adsorbed N2O → adsorbed N2 + adsorbed O on Rh(111) bearing 2.5 Me-amd ligands per nm² (1.57 nm² cell, Me-amd: N,N'-dimethylacetamidinate) was studied in harmonic transition-state theory on optB88-vdW//rev-vdW-DF2 (remark: the same calculation in rev-vdW-DF2 missed its lab check on clean surfaces' barriers), where its lg(k_fwd/s⁻¹) at 200 °C equals 12.5, its lg(k_fwd/s⁻¹) at 300 °C equals 12.5, its lg(k_fwd/s⁻¹) at 400 °C equals 12.6, its 300 °C reverse rate constant per site at unit coverages, log10(k/s⁻¹) equals -8.6 and its log10(reaction probability per collision from the gas) at 300 °C, site blocking by the layer ignored equals 0.0.
IrCl3* dissociation to IrCl2* + Cl* on B/Ir(111) with 21.3 B atoms/nm² (lateral cell area: 1.03 nm²) was studied in harmonic transition-state theory on RPBE//rev-vdW-DF2 (remark: the surface itself rearranges; it may split as it lands; the barrier may be too high, as the path starts above the reactants' lowest state; the saddle has no imaginary mode on a rigid slab; the search may have missed a lower arrangement of the layer; may be too fast, as any rise to the separated fragments isn't counted), where its lg(k_fwd/s⁻¹) at 200 °C equals 7.8, its lg(k_fwd/s⁻¹) at 300 °C equals 8.6 and its lg(k_fwd/s⁻¹) at 400 °C equals 9.2.